{"formula": "CH3CCH adsorbed on Al/Ru-terminated RuAl(110)", "xc": "r2SCAN+rVV10//rev-vdW-DF2", "remark": "the same calculation in rev-vdW-DF2 missed its lab check; the slab's lower magnetic state isn't used", "energy of adsorption (negative = exothermic) [eV]": -3.35, "ΔE_form (ref. CH4(g) and H2(g)) [eV]": 1.96}
{"formula": "H2O2 adsorbed on Rh(111) precovered with 1.9 acac per nm²", "case": "1.57 nm² cell, acac: acetylacetonate", "xc": "rev-vdW-DF2", "remark": "this method missed its lab check on clean surfaces; an adsorbed state may be short-lived", "energy of adsorption (negative = exothermic) [eV]": -0.85}
{"formula": "O2 adsorbed on Ge(111), with one H on each top Ge atom", "case": "coverage 0.80 per nm², intact", "xc": "HSE06-D3//r2SCAN+rVV10", "remark": "not checked against measurements; at best metastable, as a reacted form is lower in r2SCAN+rVV10", "adsorption energy, defined as E(adsorbate/surface) − E(surface) − E(free adsorbate) [eV]": -0.08}
{"formula": "CH3 adsorbed on Al/Ni-terminated NiAl(110) precovered with 7.5 CH3 per nm²", "case": "0.94 nm² cell", "xc": "optB88-vdW//rev-vdW-DF2", "remark": "the same calculation in rev-vdW-DF2 missed its lab check on clean surfaces; the layer rearranges into a lower form than its reference", "energy of adsorption (negative = exothermic) [eV]": -1.74, "ΔE_ads relative to the clean surface (positive = weaker adsorption) [eV]": -0.15}
{"formula": "GaMe3 adsorbed on graphite(0001)", "case": "coverage 0.77 per nm², intact", "xc": "RPBE-D3//r2SCAN+rVV10", "remark": "not checked against measurements", "adsorption energy, defined as E(adsorbate/surface) − E(surface) − E(free adsorbate) [eV]": -0.52}
{"formula": "Mo(N(CH3)2)4 adsorbed on Mo(110) precovered with 5.7 CH3 per nm²", "case": "1.75 nm² cell", "xc": "rev-vdW-DF2", "remark": "this method missed its lab check on clean surfaces", "energy of adsorption (negative = exothermic) [eV]": -0.63}
{"formula": "Mo(C6H6)2 on clean Ru(0001)", "case": "molecular adsorbate, areal density 0.99 nm⁻²", "xc": "r2SCAN+rVV10", "remark": "this method missed its lab check; partly dissociated, with a bond stretched by over 18%; at best metastable, as a reacted form is lower in r2SCAN+rVV10", "adsorption energy, defined as E(adsorbate/surface) − E(surface) − E(free adsorbate) [eV]": -3.73}
{"formula": "SiH2I2* on acac-precovered Si-terminated CoSi2(111) (3.4 acac per nm²)", "case": "1.49 nm² cell, acac: acetylacetonate", "xc": "rev-vdW-DF2", "remark": "this method missed its lab check on clean surfaces; the surface itself rearranges; the layer rearranges into a lower form than its reference; the layer has a lower arrangement that the search missed", "energy of adsorption (negative = exothermic) [eV]": -0.31}
{"formula": "ZyALD (CpZr(NMe2)3) on clean Pd(111)", "case": "molecular adsorbate, areal density 0.95 nm⁻²", "xc": "r2SCAN+rVV10", "remark": "this method missed its lab check", "adsorption energy, defined as E(adsorbate/surface) − E(surface) − E(free adsorbate) [eV]": -3.33}
{"formula": "BF3 adsorbed on GaN(0001), with OH on three in four of the top Ga atoms and H2O on the rest", "case": "coverage 0.95 per nm², intact", "xc": "rev-vdW-DF2//r2SCAN+rVV10", "remark": "not checked against measurements; the slab has an unscreened polarization field; the surface is metastable, as it has a lower form", "adsorption energy, defined as E(adsorbate/surface) − E(surface) − E(free adsorbate) [eV]": -1.25}
{"formula": "Ta(NMe2)5 adsorbed on bare In0.5Ga0.5As(110)", "case": "molecular adsorbate, areal density 0.51 nm⁻²", "xc": "RPBE-D3//r2SCAN+rVV10", "remark": "the same calculation in r2SCAN+rVV10 missed its lab check; the alloy is an ordered stand-in", "adsorption energy, defined as E(adsorbate/surface) − E(surface) − E(free adsorbate) [eV]": -0.88}
{"formula": "RuCp2 adsorbed on GaAs(100)-(2×2), ending in As-S pairs", "case": "molecular adsorbate, areal density 0.78 nm⁻²", "xc": "rev-vdW-DF2//r2SCAN+rVV10", "remark": "not checked against measurements", "adsorption energy, defined as E(adsorbate/surface) − E(surface) − E(free adsorbate) [eV]": -0.59}
{"formula": "CH3N(CH3)CHCH2 adsorbate on Ni2Al3(10-11), Al-terminated", "xc": "rev-vdW-DF2", "remark": "this method missed its lab check", "energy of adsorption (negative = exothermic) [eV]": -2.22, "formation energy relative to CH4(g), NH3(g) and H2(g) [eV]": 2.20}
{"formula": "CH3_ad on the CoAl(110) facet terminated by both Al and Co and already bearing PF3 at a surface density of 3.3 nm⁻²", "case": "A = 0.91 nm²", "xc": "rev-vdW-DF2", "remark": "this method missed its lab check on clean surfaces", "energy of adsorption (negative = exothermic) [eV]": -2.37, "ΔE_ads relative to the clean surface (positive = weaker adsorption) [eV]": -0.07}
{"formula": "W(CO)6 adsorbed on hydroxylated wurtzite ZnO(0001), with 5.6 bridging OH per nm²", "case": "coverage 0.92 per nm², intact", "xc": "ωB97M-V//r2SCAN+rVV10", "remark": "not checked against measurements; the slab has an unscreened polarization field; a bond of the surface opens", "adsorption energy, defined as E(adsorbate/surface) − E(surface) − E(free adsorbate) [eV]": -1.17}
{"formula": "CF2 on a free-standing MoSe2 monolayer", "case": "molecular adsorbate, areal density 0.66 nm⁻²", "xc": "RPBE-D3//r2SCAN+rVV10", "remark": "not checked against measurements", "adsorption energy, defined as E(adsorbate/surface) − E(surface) − E(free adsorbate) [eV]": -0.14}
{"formula": "MeOH adsorbed on hydroxylated monoclinic ZrO2(001), with 7.5 bridging OH per nm²", "case": "molecular adsorbate, areal density 0.93 nm⁻²", "xc": "r2SCAN+rVV10", "remark": "not checked against measurements", "adsorption energy, defined as E(adsorbate/surface) − E(surface) − E(free adsorbate) [eV]": -1.08}
{"formula": "CH4 adsorbate on the Al termination of Al3Ti(110) with an existing CH3 adlayer (8.6 CH3 nm⁻²)", "case": "A = 1.4 nm²", "xc": "r2SCAN+rVV10//rev-vdW-DF2", "remark": "the same calculation in rev-vdW-DF2 missed its lab check on clean surfaces; the surface itself rearranges; the layer rearranges into a lower form than its reference; an adsorbed state may be short-lived; the layer has a lower arrangement that the search missed; the layer is metastable", "energy of adsorption (negative = exothermic) [eV]": -0.13, "ΔE_ads relative to the clean surface (positive = weaker adsorption) [eV]": -0.01}
{"formula": "Zr(NMe2)4 adsorbed on bare TiN(111), ending in Ti", "case": "coverage 0.68 per nm², intact", "xc": "rev-vdW-DF2", "remark": "the same calculation in r2SCAN+rVV10 missed its lab check; at best metastable, as a reacted form is lower in r2SCAN+rVV10", "adsorption energy, defined as E(adsorbate/surface) − E(surface) − E(free adsorbate) [eV]": -3.36}
{"formula": "H2 adsorbed on Si-terminated IrSi(011) (axes b < a < c) precovered with 12.7 F per nm²", "case": "A = 1.57 nm²", "xc": "RPBE//rev-vdW-DF2", "remark": "the same calculation in rev-vdW-DF2 missed its lab check on clean surfaces; the surface itself rearranges; the layer rearranges into a lower form than its reference; an adsorbed state may be short-lived; the layer has a lower arrangement that the search missed; the search may have missed a lower arrangement of the layer; may include a further rebuilding of the surface; the layer is metastable", "energy of adsorption (negative = exothermic) [eV]": 0.00, "ΔE_ads relative to the clean surface (positive = weaker adsorption) [eV]": -0.02}
{"formula": "EtOH adsorbed on α-cristobalite SiO2(101) with 4.9 OCH3 per nm²", "case": "coverage 0.61 per nm², intact", "xc": "rev-vdW-DF2//r2SCAN+rVV10", "remark": "not checked against measurements; distant slab atoms move, so it may depend on the cell's size", "adsorption energy, defined as E(adsorbate/surface) − E(surface) − E(free adsorbate) [eV]": -0.44}
{"formula": "HNMe2 adsorbed on bare ZrN(100)", "case": "coverage 0.73 per nm², intact", "xc": "r2SCAN+rVV10", "remark": "this method missed its lab check", "adsorption energy, defined as E(adsorbate/surface) − E(surface) − E(free adsorbate) [eV]": -1.23}
{"formula": "SiH3CH3 on a tetragonal MoSi2(110) surface terminated by both Mo and Si atoms", "xc": "rev-vdW-DF2", "remark": "this method missed its lab check", "energy of adsorption (negative = exothermic) [eV]": -1.36, "formation energy relative to CH4(g), SiH4(g) and H2(g) [eV]": -1.12}
{"formula": "RhF6 adsorbed on silicon-terminated RhSi(011) with the MnP structure (lattice axes b < a < c) and a precoverage of 20.2 Rh per nm²", "case": "A = 1.58 nm²", "xc": "optB88-vdW//rev-vdW-DF2", "remark": "the same calculation in rev-vdW-DF2 missed its lab check on clean surfaces; an adsorbed state may be short-lived", "energy of adsorption (negative = exothermic) [eV]": -5.78}
{"formula": "C2H6 adsorption on fluorinated bixbyite Y2O3(111), bridging F coverage 3.1 nm⁻²", "case": "molecular adsorbate, areal density 0.52 nm⁻²", "xc": "r2SCAN+rVV10", "remark": "not checked against measurements", "adsorption energy, defined as E(adsorbate/surface) − E(surface) − E(free adsorbate) [eV]": -0.47}
{"formula": "SiCl4 adsorbate on the Si termination of TaSi2(10-12) with an existing N(CH3)2 adlayer (3.9 N(CH3)2 nm⁻²)", "case": "A = 1.53 nm²", "xc": "optB88-vdW//rev-vdW-DF2", "remark": "the same calculation in rev-vdW-DF2 missed its lab check on clean surfaces", "energy of adsorption (negative = exothermic) [eV]": -0.54, "ΔE_ads relative to the clean surface (positive = weaker adsorption) [eV]": -0.01}
{"formula": "adsorbed NH2 on clean TiC(100)", "case": "molecular adsorbate, areal density 0.82 nm⁻²", "xc": "vdW-DF2", "remark": "the same calculation in r2SCAN+rVV10 missed its lab check", "adsorption energy, defined as E(adsorbate/surface) − E(surface) − E(free adsorbate) [eV]": -1.89}
{"formula": "adsorbed cyclo[CH2CH2CH2CH2CH2] on TiSi2(131) in the C54 structure with Si/Ti termination (lattice axes ordered a < b < c)", "xc": "rev-vdW-DF2", "remark": "this method missed its lab check", "energy of adsorption (negative = exothermic) [eV]": -0.79, "ΔE_form (ref. CH4(g) and H2(g)) [eV]": 2.67}
{"formula": "SiH2I2 adsorbate on the CoSi(100) slab with mixed Co–Si termination and a pre-existing I adlayer of 5.1 atoms/nm²", "case": "A = 1.17 nm²", "xc": "optB88-vdW//rev-vdW-DF2", "remark": "the same calculation in rev-vdW-DF2 missed its lab check on clean surfaces; it may split as it lands; the search may have missed a lower arrangement of the layer", "energy of adsorption (negative = exothermic) [eV]": -0.50}
{"formula": "RuF5 adsorbed on Ru/Si-terminated CsCl-type RuSi(110) precovered with 10.3 H per nm²", "case": "0.97 nm² cell", "xc": "RPBE//rev-vdW-DF2", "remark": "the same calculation in rev-vdW-DF2 missed its lab check on clean surfaces; the layer rearranges into a higher form than its reference, and a lower one may exist; it may split as it lands", "energy of adsorption (negative = exothermic) [eV]": -3.04}
{"formula": "PH3 adsorbed on bare Ni(100)", "case": "coverage 1.04 per nm², intact", "xc": "vdW-DF2", "remark": "the same calculation in r2SCAN+rVV10 missed its lab check; at best metastable, as a reacted form is lower in r2SCAN+rVV10", "adsorption energy, defined as E(adsorbate/surface) − E(surface) − E(free adsorbate) [eV]": -1.01}
{"formula": "adsorbed SiH3CH3 on the Ni-terminated δ-phase Ni2Si(100) slab (lattice parameters b < a < c) with a preadsorbed PF3 coverage of 2.9 nm⁻²", "case": "A = 1.05 nm²", "xc": "r2SCAN+rVV10//rev-vdW-DF2", "remark": "the same calculation in rev-vdW-DF2 missed its lab check on clean surfaces; it may split as it lands", "energy of adsorption (negative = exothermic) [eV]": -1.82, "ΔE_ads relative to the clean surface (positive = weaker adsorption) [eV]": 0.27}